Simulation summary

- orthorhombic ScFe2BC in Cmcm: r2SCAN G-modulus 106 GPa, E-modulus 268 GPa, lateral contraction ratio ν 0.26, density 5.55 g/cc, inverse volume compressibility 185 GPa, universal anisotropy factor A_U 0.33
- orthorhombic Sr2HgSbP in Cmc21: r2SCAN+rVV10 Hg–P nearest-neighbor distance 2.68 Å, Sr–P nearest-neighbor distance 2.97 Å, Hg–Sb nearest-neighbor distance 3.00 Å